Relaxed structures from a DFT study of interstitial H near the interface of amorphous La2O3 on amorphous HfO2

They can include metastable forms and reference structures, such as a clean host or a free molecule. Learned potentials proposed many of the starting structures, and made any amorphous part.

A periodic cell (HHf40La36O134, net moment 1 μB), relaxed in r2SCAN:
211
Lattice="11 0 0 0 11 0 0 0 24.8596" pbc="T T T"
La 1.987 9.166 0.086
La 1.239 4.693 0.324
O 4.438 6.164 0.287
Hf 9.684 7.112 0.341
O 8.283 2.167 0.37
O 0.605 7.349 0.853
La 7.625 10.552 0.922
O 0.725 10.825 0.872
La 4.363 1.953 1.098
O 8.893 8.522 1.445
O 0.315 3.026 1.498
La 7.589 4.367 1.458
O 5.92 8.573 1.579
O 9.508 5.642 1.734
O 2.904 8.548 2.053
O 6 0.608 2.25
O 3.672 3.824 2.341
La 4.032 6.03 2.836
La 0.74 0.809 2.958
O 6.369 5.716 3.033
O 3.235 0.837 3.146
La 4.565 9.797 3.217
La 0.767 7.971 3.299
O 9.465 0.155 3.36
La 7.696 7.706 3.4
O 8.162 3.489 3.535
La 10.587 4.291 3.689
O 1.568 5.89 3.771
La 7.56 1.253 3.986
O 0.95 2.589 4.539
La 3.44 2.801 4.522
O 9.725 7.85 4.46
O 6.622 9.43 4.496
O 1.068 10.021 4.456
O 4.273 4.963 5.031
O 3.887 8.197 4.957
O 5.759 2.284 5.236
La 6.597 4.525 5.291
La 9.848 10.078 5.673
O 7.314 6.688 5.792
O 9.989 4.385 5.877
O 8.481 0.945 6.17
La 2.624 10.496 6.175
La 2.59 6.429 6.292
O 0.654 7.681 6.503
La 5.688 8.259 6.511
La 9.591 6.579 6.628
O 2.806 1.946 6.711
La 0.477 2.631 6.907
O 5.055 10.519 7.044
O 0.555 10.893 7.163
La 6.571 1.288 7.383
O 1.649 4.578 7.623
O 9.079 8.861 7.65
O 3.031 8.728 7.783
O 6.487 3.599 7.875
O 4.316 5.89 7.879
La 3.869 3.544 8.246
La 0.646 8.867 8.527
O 9.597 6.054 8.944
O 5.885 8.211 9.076
O 0.556 2.384 9.337
La 4.352 10.071 9.253
O 7.413 0.298 9.499
O 4.426 1.465 9.496
La 7.71 4.817 9.564
La 8.031 8.983 9.696
La 0.551 4.956 9.909
La 3.957 6.694 9.93
O 2.091 10.311 10.028
O 1.692 7.173 10.054
La 9.726 1.031 10.178
O 2.9 4.225 10.326
O 10.238 9.644 10.406
O 9.198 3.419 10.522
La 2.163 1.425 10.75
O 5.909 4.087 11.123
La 6.086 1.705 11.295
O 7.837 5.974 11.732
O 3.999 8.661 11.672
La 1.219 8.883 11.792
H 4.337 9.611 11.82
O 8.375 1.209 12.123
O 0.098 1.34 12.215
O 4.46 5.968 12.296
O 7.662 9.573 12.335
O 3.839 1.834 12.412
O 0.882 4.647 12.405
O 10.761 7.097 12.364
La 3.15 4.026 12.719
Hf 6.382 5.139 12.805
La 9.63 3.255 12.873
La 8.651 7.689 13.112
O 2.058 10.752 13.192
O 7.226 3.335 13.369
O 2.218 7.444 13.548
Hf 4.237 7.615 13.496
Hf 8.07 0.01 13.628
O 6.07 0.804 13.616
O 6.249 7.178 13.731
Hf 0.707 6.156 13.818
Hf 3.908 0.387 13.914
Hf 0.433 0.589 14.137
O 9.908 9.879 14.108
O 4.402 9.433 14.419
O 5.209 4.395 14.467
O 9.595 1.514 14.553
O 1.342 2.28 14.638
O 10.596 4.551 14.735
O 7.931 5.821 14.844
O 2.393 5.035 14.892
Hf 6.299 2.471 14.957
O 10.323 7.244 15.034
O 4.236 1.958 15.089
O 7.681 8.96 15.45
O 4.459 7.062 15.518
O 7.506 0.779 15.688
Hf 6.617 7.103 15.794
O 2.733 10.863 15.915
Hf 1.142 3.711 15.974
O 8.089 3.336 16.088
Hf 4.141 4.853 16.139
Hf 9.746 8.932 16.053
O 10.996 0.003 16.193
Hf 9.391 5.396 16.175
Hf 3.98 9.127 16.431
O 5.148 10.998 16.521
Hf 9.296 1.442 16.685
O 5.459 3.039 16.876
O 2.92 3.406 16.874
O 0.398 5.669 16.898
O 8.668 7.162 17.051
Hf 6.864 10.248 17.056
Hf 3.781 1.504 17.161
O 10.691 2.912 17.165
O 5.95 5.569 17.209
O 2.262 8.369 17.195
O 5.785 8.44 17.242
O 8.859 10.432 17.438
O 3.348 6.016 17.635
Hf 1.461 10.334 17.551
O 10.87 8.902 17.734
Hf 7.116 3.654 17.888
O 1.859 1.361 18.043
O 8.772 4.863 18.084
O 7.901 1.805 18.215
Hf 1.436 6.615 18.293
O 3.501 10.309 18.283
O 1.436 4.502 19
Hf 4.841 6.256 18.965
O 6.277 10.317 19.002
O 10.13 1.039 19.101
O 4.641 1.684 19.14
Hf 0.594 2.622 19.161
Hf 8.897 6.512 19.203
O 8.485 8.499 19.222
Hf 9.87 9.997 19.328
O 6.856 6.504 19.644
O 0.945 10.285 19.568
O 10.868 6.945 19.657
O 4.478 4.554 19.829
O 7.059 3.421 19.889
Hf 4.495 10.788 19.951
O 2.732 6.639 20.082
O 4.791 7.947 20.081
Hf 6.698 8.616 20.157
O 9.964 3.279 20.319
Hf 8.458 1.845 20.356
O 1.742 2.597 20.832
Hf 5.276 2.833 20.79
Hf 2.446 4.672 20.815
O 8.51 10.746 20.791
O 10.356 9.098 21.248
O 3.176 9.65 21.172
O 9.078 5.845 21.291
O 5.764 9.946 21.418
O 0.661 5.198 21.503
Hf 1.242 9.931 21.478
O 6.724 1.665 21.64
O 4.143 1.054 21.658
Hf 3.63 7.64 21.847
O 7.588 7.934 21.806
Hf 10.836 7.013 21.939
O 3.744 3.501 22.016
Hf 10.124 4.031 22.277
O 6.133 4.229 22.31
O 9.103 2.184 22.42
O 1.556 8.107 22.432
Hf 7.371 5.932 22.501
Hf 8.586 9.559 22.541
O 3.002 5.838 22.587
O 1.095 0.435 22.68
O 5.397 6.68 22.681
Hf 2.494 2.008 22.805
Hf 5.013 10.704 23.13
O 0.665 3.122 23.357
O 8.408 4.384 23.432
O 9.729 8.082 23.377
Hf 7.267 2.556 23.494
Hf 4.522 4.767 23.61
O 10.623 5.734 23.662
O 4.13 8.812 23.652
O 6.719 9.429 23.839
O 9.09 10.733 23.972
O 3.371 0.569 24.124
O 6.066 0.981 24.204
O 3.088 3.381 24.359
O 7.44 6.619 24.45
La 10.489 1.436 24.566
Hf 5.706 7.744 24.651
O 5.859 3.623 24.773

A periodic cell (HHf40La36O134, charge -1), relaxed in r2SCAN:
211
Lattice="11 0 0 0 11 0 0 0 24.8596" pbc="T T T"
La 1.986 9.145 0.115
La 1.234 4.661 0.342
O 4.418 6.148 0.286
O 8.268 2.144 0.376
Hf 9.679 7.098 0.363
O 0.592 7.351 0.883
La 7.604 10.538 0.933
O 0.709 10.794 0.894
La 4.349 1.937 1.089
O 0.301 2.997 1.504
La 7.581 4.353 1.466
O 8.861 8.496 1.462
O 5.888 8.564 1.594
O 9.517 5.601 1.726
O 2.896 8.524 2.087
O 5.993 0.605 2.258
O 3.599 3.831 2.306
La 4.015 6.011 2.813
La 0.73 0.798 2.976
O 6.351 5.71 3.026
O 3.229 0.847 3.079
La 0.757 7.997 3.342
La 4.543 9.8 3.252
O 9.46 0.141 3.379
La 7.655 7.716 3.438
O 8.152 3.484 3.552
La 10.571 4.29 3.701
O 1.549 5.908 3.797
La 7.553 1.241 4.004
O 0.938 2.595 4.537
La 3.427 2.776 4.501
O 9.701 7.866 4.469
O 6.581 9.439 4.508
O 1.098 10.048 4.499
O 4.251 4.937 4.995
O 3.844 8.253 5.034
O 5.73 2.265 5.237
La 6.57 4.519 5.318
La 9.854 10.091 5.721
O 7.294 6.683 5.805
O 9.995 4.396 5.887
O 8.458 0.931 6.177
La 2.565 6.418 6.251
La 2.643 10.439 6.291
O 0.652 7.722 6.478
La 9.579 6.598 6.62
La 5.641 8.232 6.615
O 2.802 1.942 6.685
La 0.499 2.63 6.91
O 5.042 10.472 7.138
O 0.54 10.902 7.224
La 6.527 1.262 7.402
O 1.661 4.592 7.588
O 9.06 8.854 7.656
O 6.505 3.613 7.837
O 4.372 5.923 7.773
O 3.044 8.642 7.897
La 3.886 3.56 8.203
La 0.642 8.824 8.563
O 9.61 6.091 8.934
O 5.884 8.184 9.171
O 0.631 2.407 9.347
O 4.476 1.53 9.391
O 7.469 0.316 9.483
La 4.383 10.064 9.479
La 7.722 4.839 9.55
La 8.043 8.999 9.729
La 3.88 6.69 9.841
La 0.524 4.953 9.906
O 1.615 7.169 10.077
O 2.063 10.305 10.058
La 9.798 1.04 10.158
O 2.925 4.355 10.26
O 10.239 9.649 10.406
O 9.256 3.456 10.488
La 2.235 1.435 10.763
O 5.951 4.149 11.082
La 6.137 1.72 11.239
H 3.696 8.457 11.639
O 7.88 6.007 11.727
O 4.714 10.802 11.695
La 1.184 8.913 11.826
O 8.456 1.241 12.082
O 0.161 1.328 12.227
O 4.531 6.079 12.216
O 7.753 9.595 12.325
O 3.839 2.093 12.378
O 0.85 4.673 12.399
O 10.764 7.128 12.402
La 3.163 4.183 12.667
Hf 6.414 5.167 12.768
La 9.68 3.255 12.869
La 8.666 7.707 13.146
O 2.116 10.78 13.18
O 7.269 3.385 13.35
Hf 4.091 0.333 13.536
Hf 4.259 7.671 13.464
Hf 8.153 0.054 13.601
O 6.223 0.875 13.566
O 2.25 7.434 13.55
O 6.261 7.217 13.726
Hf 0.707 6.171 13.846
O 9.972 9.866 14.118
Hf 0.509 0.594 14.17
O 5.184 4.395 14.419
O 4.417 9.461 14.408
O 9.62 1.49 14.547
O 1.305 2.307 14.685
O 10.592 4.562 14.749
Hf 6.306 2.476 14.916
O 2.365 5.061 14.906
O 7.923 5.828 14.854
O 4.314 1.783 15.007
O 10.335 7.246 15.066
O 4.442 7.05 15.467
O 7.708 8.935 15.469
O 7.512 0.754 15.699
Hf 6.605 7.102 15.789
Hf 1.133 3.736 16.013
O 2.684 10.816 16.007
O 8.099 3.328 16.084
Hf 4.138 4.863 16.104
Hf 9.768 8.944 16.07
Hf 9.369 5.379 16.188
O 10.982 10.984 16.222
Hf 3.951 9.145 16.422
O 5.139 10.949 16.61
Hf 9.297 1.419 16.688
O 5.456 3.018 16.823
O 2.949 3.378 16.803
O 0.371 5.661 16.929
Hf 3.771 1.466 17.058
O 8.671 7.14 17.081
Hf 6.869 10.214 17.058
O 10.681 2.897 17.181
O 5.934 5.557 17.191
O 2.244 8.335 17.195
O 5.765 8.414 17.23
O 8.858 10.41 17.468
O 3.335 5.995 17.625
Hf 1.454 10.316 17.599
O 10.87 8.879 17.773
Hf 7.097 3.621 17.87
O 1.868 1.354 18.056
O 8.747 4.834 18.093
O 7.896 1.787 18.216
Hf 1.429 6.629 18.293
O 3.475 10.219 18.345
Hf 4.83 6.241 18.95
O 1.446 4.459 18.984
O 6.289 10.279 19.017
O 10.119 1.024 19.106
O 4.641 1.662 19.122
Hf 0.594 2.589 19.163
Hf 8.891 6.49 19.201
O 8.485 8.479 19.255
Hf 9.86 9.983 19.357
O 6.847 6.487 19.634
O 0.929 10.292 19.618
O 10.861 6.92 19.673
O 4.472 4.542 19.821
O 7.044 3.406 19.878
Hf 4.499 10.776 19.94
O 2.71 6.625 20.077
O 4.782 7.911 20.099
Hf 6.687 8.585 20.17
O 9.957 3.261 20.331
Hf 8.45 1.838 20.355
O 1.728 2.578 20.849
Hf 5.263 2.809 20.768
Hf 2.437 4.653 20.802
O 8.516 10.741 20.818
O 3.177 9.639 21.207
O 9.07 5.823 21.307
O 10.351 9.072 21.273
O 5.76 9.923 21.427
O 0.656 5.172 21.506
Hf 1.24 9.911 21.512
O 6.715 1.656 21.635
O 4.136 1.04 21.66
O 7.577 7.91 21.823
Hf 3.625 7.623 21.855
O 3.741 3.486 22.005
Hf 10.829 6.989 21.95
Hf 10.118 4.01 22.288
O 6.133 4.213 22.312
O 9.091 2.168 22.432
Hf 7.368 5.913 22.521
O 1.55 8.08 22.453
O 3 5.818 22.578
Hf 8.577 9.535 22.554
O 1.083 0.421 22.704
O 5.392 6.662 22.696
Hf 2.487 1.994 22.803
Hf 4.995 10.681 23.128
O 0.653 3.1 23.373
O 9.712 8.05 23.392
Hf 7.255 2.541 23.494
O 8.406 4.366 23.452
Hf 4.516 4.752 23.6
O 10.63 5.716 23.675
O 4.122 8.789 23.667
O 6.707 9.409 23.853
O 9.084 10.702 23.99
O 3.359 0.55 24.128
O 6.054 0.962 24.197
O 3.081 3.362 24.346
O 7.427 6.596 24.473
La 10.478 1.412 24.577
Hf 5.698 7.726 24.667
O 5.85 3.613 24.777

A periodic cell (HHf40La36O134, charge +1), relaxed in r2SCAN:
211
Lattice="11 0 0 0 11 0 0 0 24.8596" pbc="T T T"
La 1.987 9.153 0.099
La 1.22 4.667 0.322
O 4.429 6.15 0.297
Hf 9.663 7.1 0.347
O 8.28 2.151 0.377
O 0.591 7.341 0.845
La 7.606 10.541 0.932
O 0.692 10.776 0.92
La 4.353 1.939 1.089
O 0.3 3.003 1.514
La 7.576 4.354 1.469
O 8.899 8.498 1.492
O 5.903 8.573 1.592
O 9.509 5.613 1.731
O 2.886 8.513 2.09
O 5.989 0.606 2.272
O 3.61 3.833 2.337
La 3.991 6.019 2.81
La 0.698 0.802 2.991
O 3.206 0.834 3.12
O 6.33 5.723 3.053
La 4.528 9.8 3.238
La 0.68 8.022 3.258
O 9.438 0.123 3.445
La 7.655 7.723 3.447
O 8.13 3.477 3.551
La 10.566 4.309 3.689
O 1.529 5.971 3.81
La 7.526 1.235 4.033
La 3.399 2.784 4.495
O 9.691 7.84 4.511
O 6.571 9.448 4.545
O 1.044 10.032 4.517
O 0.912 2.603 4.562
O 4.202 4.932 5.068
O 3.83 8.325 5.091
O 5.713 2.26 5.282
La 6.56 4.536 5.285
La 9.834 10.073 5.731
O 7.267 6.698 5.837
O 9.964 4.401 5.878
O 8.454 0.946 6.244
La 2.52 6.517 6.235
La 2.613 10.531 6.262
O 0.599 7.73 6.6
La 5.655 8.297 6.6
O 2.747 1.993 6.737
La 9.549 6.577 6.674
La 0.396 2.675 6.925
O 5.041 10.569 7.243
O 0.503 10.936 7.245
La 6.553 1.317 7.442
O 1.624 4.629 7.625
O 9.033 8.825 7.734
O 6.408 3.683 7.803
O 4.269 6.039 7.802
O 3.008 8.873 7.924
La 3.833 3.703 8.009
La 0.625 8.911 8.592
O 9.59 5.878 8.98
O 5.821 8.192 9.163
O 0.302 2.509 9.405
O 4.549 1.641 9.493
La 4.313 10.061 9.456
O 7.335 0.204 9.604
La 7.623 4.768 9.556
La 7.987 8.907 9.774
La 0.635 5.041 9.914
La 4.01 6.685 9.974
O 1.738 7.145 10.018
H 4.307 2.378 10.086
O 2.041 10.447 10.082
La 9.658 0.912 10.167
O 2.952 3.965 10.274
O 10.198 9.561 10.474
O 8.554 3.005 10.552
La 1.945 1.543 10.808
O 5.833 4.082 11.195
La 6.409 1.791 11.406
O 3.908 8.611 11.576
O 7.894 5.872 11.741
La 1.317 8.859 11.819
O 0.085 1.34 12.244
O 8.47 1.012 12.255
O 3.895 1.588 12.275
O 4.443 5.918 12.339
O 10.851 7.005 12.316
O 1.016 4.572 12.388
O 7.62 9.446 12.386
La 3.265 3.902 12.747
La 9.629 3.154 12.9
Hf 6.396 5.142 12.854
La 8.74 7.593 13.084
O 2.041 10.718 13.235
Hf 4.26 7.706 13.34
O 7.24 3.266 13.359
O 6.07 0.741 13.63
O 2.253 7.465 13.589
O 6.263 7.173 13.674
Hf 8.049 10.826 13.73
Hf 0.79 6.099 13.8
Hf 3.894 0.372 13.953
Hf 0.437 0.548 14.207
O 9.92 9.831 14.153
O 4.446 9.449 14.415
O 5.258 4.357 14.481
O 9.645 1.523 14.619
O 1.396 2.243 14.627
O 10.614 4.51 14.697
O 7.927 5.798 14.812
O 2.428 4.989 14.858
O 4.221 1.982 15.039
Hf 6.325 2.415 14.983
O 10.354 7.187 14.999
O 7.681 8.962 15.418
O 4.486 7.056 15.474
O 7.532 0.753 15.705
Hf 6.596 7.103 15.744
O 2.748 10.858 15.911
Hf 1.163 3.675 15.962
O 8.091 3.323 16.085
Hf 4.15 4.87 16.12
Hf 9.406 5.367 16.145
Hf 9.75 8.846 16.082
O 0.028 10.996 16.23
Hf 3.987 9.093 16.406
O 5.16 0.015 16.505
Hf 9.321 1.414 16.732
O 5.473 2.996 16.87
O 2.94 3.407 16.87
O 0.42 5.636 16.87
O 8.7 7.151 17.019
Hf 6.861 10.24 17.073
Hf 3.792 1.502 17.169
O 10.711 2.903 17.162
O 5.956 5.556 17.194
O 2.269 8.352 17.172
O 5.796 8.433 17.219
O 8.867 10.382 17.433
O 3.355 6.014 17.624
Hf 1.483 10.309 17.568
O 10.891 8.865 17.747
Hf 7.117 3.651 17.884
O 1.882 1.351 18.048
O 8.783 4.854 18.062
O 7.884 1.786 18.218
Hf 1.436 6.59 18.284
O 3.52 10.28 18.275
O 10.124 1.025 19.045
O 1.439 4.484 18.998
Hf 4.843 6.237 18.961
O 6.281 10.295 19.01
O 4.641 1.664 19.143
Hf 0.603 2.606 19.16
Hf 8.904 6.483 19.21
O 8.492 8.47 19.223
Hf 9.871 9.978 19.325
O 6.857 6.484 19.636
O 0.942 10.287 19.576
O 10.872 6.911 19.653
O 4.478 4.534 19.823
O 7.061 3.413 19.886
Hf 4.495 10.766 19.955
O 2.732 6.621 20.077
O 4.795 7.925 20.084
Hf 6.702 8.589 20.162
O 9.967 3.248 20.319
Hf 8.452 1.831 20.353
O 1.74 2.578 20.837
Hf 5.277 2.819 20.791
Hf 2.446 4.658 20.815
O 8.528 10.737 20.789
O 10.358 9.072 21.247
O 3.173 9.629 21.169
O 9.074 5.824 21.29
O 5.766 9.927 21.422
O 0.66 5.175 21.508
Hf 1.239 9.911 21.486
O 6.725 1.651 21.639
O 4.141 1.034 21.664
Hf 3.631 7.623 21.849
O 7.588 7.916 21.813
Hf 10.837 6.991 21.947
O 3.744 3.484 22.016
Hf 10.121 4.009 22.28
O 6.132 4.213 22.316
O 9.098 2.167 22.425
O 1.556 8.089 22.439
Hf 7.37 5.916 22.512
Hf 8.587 9.543 22.544
O 3.004 5.823 22.584
O 1.095 0.408 22.698
O 5.398 6.665 22.695
Hf 2.491 1.991 22.805
Hf 5.01 10.686 23.133
O 0.656 3.098 23.365
O 8.405 4.368 23.439
O 9.724 8.066 23.384
Hf 7.268 2.54 23.499
Hf 4.518 4.753 23.611
O 10.615 5.717 23.662
O 4.127 8.796 23.658
O 6.715 9.412 23.849
O 9.08 10.711 23.984
O 3.367 0.552 24.135
O 6.061 0.965 24.211
O 3.082 3.364 24.357
O 7.44 6.607 24.466
La 10.486 1.407 24.575
Hf 5.702 7.732 24.663
O 5.853 3.611 24.783

A periodic cell (HHf40La36O134, charge -1), relaxed in r2SCAN:
211
Lattice="11 0 0 0 11 0 0 0 24.8596" pbc="T T T"
La 1.981 9.149 0.086
La 1.234 4.705 0.309
O 4.442 6.152 0.3
Hf 9.68 7.104 0.341
O 8.29 2.159 0.359
O 0.6 7.345 0.866
La 7.631 10.544 0.916
O 0.728 10.82 0.854
La 4.379 1.932 1.093
O 8.87 8.511 1.433
O 0.333 3.019 1.492
La 7.591 4.337 1.461
O 5.919 8.548 1.591
O 9.509 5.616 1.718
O 2.913 8.538 2.048
O 6.012 0.58 2.248
O 3.777 3.783 2.371
La 4.067 5.998 2.853
La 0.768 0.769 2.954
O 6.397 5.688 3.04
O 3.259 0.824 3.117
La 4.572 9.77 3.222
La 0.827 7.925 3.34
O 9.492 0.125 3.366
La 7.705 7.686 3.398
O 8.163 3.434 3.526
La 10.604 4.248 3.671
O 1.608 5.816 3.725
La 7.563 1.192 4.011
O 9.751 7.803 4.424
O 1.145 9.993 4.444
O 0.975 2.554 4.524
La 3.463 2.764 4.526
O 6.651 9.433 4.494
O 3.946 8.136 4.951
O 4.301 4.915 5.056
O 5.772 2.227 5.267
La 6.633 4.466 5.289
La 9.884 10.047 5.659
O 7.332 6.63 5.769
O 9.98 4.337 5.854
O 8.536 0.922 6.168
La 2.68 10.47 6.215
La 2.654 6.38 6.325
O 0.697 7.637 6.437
La 5.752 8.237 6.538
La 9.612 6.547 6.591
O 2.835 1.891 6.73
La 0.463 2.57 6.896
O 5.145 10.449 7.145
O 0.601 10.83 7.13
La 6.646 1.224 7.447
O 8.947 8.791 7.49
O 1.673 4.519 7.602
O 3.098 8.696 7.793
O 6.505 3.553 7.898
O 4.329 5.804 7.904
La 3.93 3.487 8.218
La 0.711 8.775 8.503
O 9.629 6.076 8.925
O 5.913 8.087 9.108
O 0.499 2.337 9.263
La 4.379 9.942 9.376
O 7.503 0.276 9.533
O 4.536 1.377 9.522
La 7.718 4.851 9.547
La 8.08 8.956 9.607
La 0.577 4.901 9.866
La 3.985 6.573 10.01
O 1.719 7.048 9.958
O 2.105 10.33 9.973
O 10.246 9.542 10.167
La 9.831 0.932 10.347
O 2.864 3.999 10.343
O 9.118 3.392 10.468
La 2.21 1.49 10.632
O 5.869 4.178 11.059
La 6.161 1.828 11.284
O 3.936 8.574 11.56
O 7.932 5.823 11.845
La 1.31 8.915 11.772
O 8.396 1.258 12.144
O 0.281 1.873 12.206
O 3.903 1.669 12.349
O 7.698 9.588 12.296
O 0.931 4.826 12.401
O 4.341 5.877 12.388
O 10.783 7.238 12.418
H 10.719 10.609 12.369
La 9.55 3.417 12.816
La 3.031 3.885 12.82
Hf 6.31 5.154 12.822
La 8.641 7.689 13.114
O 2.078 10.784 13.205
O 7.118 3.309 13.307
Hf 4.219 7.715 13.338
Hf 8.054 0.014 13.621
O 6.046 0.769 13.595
O 2.218 7.568 13.631
O 6.215 7.181 13.655
Hf 0.357 0.643 13.94
Hf 0.736 6.246 13.851
Hf 3.88 0.382 13.993
O 4.43 9.451 14.429
O 9.689 9.887 14.37
O 9.58 1.585 14.475
O 5.216 4.395 14.512
O 1.432 2.292 14.598
O 10.611 4.566 14.723
O 2.374 5.06 14.903
O 7.879 5.828 14.855
Hf 6.28 2.462 14.954
O 10.259 7.209 15.045
O 4.211 2.002 15.071
O 4.449 7.065 15.49
O 7.551 8.913 15.513
O 7.507 0.783 15.667
Hf 6.535 7.091 15.773
Hf 1.134 3.673 15.934
O 2.769 10.88 15.923
O 8.077 3.363 16.036
Hf 4.109 4.903 16.135
Hf 9.636 8.839 16.125
O 0.05 0.184 16.175
Hf 9.372 5.377 16.154
Hf 3.96 9.099 16.428
O 5.152 0.028 16.503
Hf 9.335 1.423 16.586
O 5.474 2.993 16.887
O 2.917 3.433 16.875
O 0.373 5.694 16.911
O 8.647 7.138 17.074
Hf 6.843 10.249 17.05
Hf 3.788 1.528 17.172
O 10.684 2.922 17.162
O 5.925 5.56 17.22
O 2.227 8.387 17.167
O 5.728 8.419 17.298
O 8.85 10.457 17.432
Hf 1.443 10.387 17.502
O 3.341 6.058 17.651
O 10.858 8.959 17.714
Hf 7.135 3.63 17.868
O 1.871 1.389 18.066
O 8.77 4.856 18.078
O 7.99 1.83 18.198
Hf 1.423 6.624 18.288
O 3.499 10.316 18.278
O 1.436 4.529 19.01
Hf 4.85 6.273 18.965
O 6.271 10.335 18.999
O 4.635 1.692 19.145
O 10.172 1.033 19.219
Hf 0.585 2.646 19.159
Hf 8.89 6.504 19.197
O 8.491 8.501 19.211
Hf 9.883 10.002 19.332
O 0.97 10.251 19.548
O 6.862 6.51 19.656
O 10.859 6.972 19.658
O 4.472 4.571 19.837
O 7.049 3.411 19.871
Hf 4.486 10.791 19.944
O 2.726 6.659 20.106
O 4.802 7.952 20.102
Hf 6.706 8.635 20.151
Hf 8.469 1.847 20.347
O 9.95 3.317 20.311
O 1.736 2.621 20.834
Hf 5.276 2.842 20.787
Hf 2.447 4.688 20.818
O 8.476 10.729 20.784
O 3.189 9.659 21.197
O 9.079 5.856 21.294
O 10.355 9.119 21.255
O 5.767 9.96 21.416
O 0.659 5.215 21.506
Hf 1.248 9.943 21.464
O 6.726 1.675 21.637
O 4.141 1.065 21.656
Hf 3.626 7.639 21.85
O 7.582 7.94 21.805
Hf 10.832 7.026 21.934
O 3.745 3.51 22.02
Hf 10.124 4.038 22.268
O 6.135 4.234 22.302
O 9.115 2.183 22.411
O 1.551 8.12 22.432
Hf 7.368 5.937 22.495
Hf 8.581 9.563 22.535
O 2.995 5.842 22.61
O 1.094 0.453 22.66
O 5.393 6.677 22.689
Hf 2.496 2.016 22.801
Hf 5.004 10.699 23.124
O 0.667 3.134 23.356
O 8.409 4.382 23.42
O 9.724 8.081 23.378
Hf 7.272 2.553 23.482
Hf 4.526 4.764 23.613
O 10.622 5.739 23.663
O 4.129 8.807 23.664
O 6.713 9.423 23.845
O 9.091 10.736 23.966
O 3.364 0.568 24.116
O 6.068 0.974 24.194
O 3.091 3.383 24.369
O 7.439 6.613 24.446
La 10.497 1.438 24.557
Hf 5.705 7.736 24.656
O 5.869 3.615 24.76
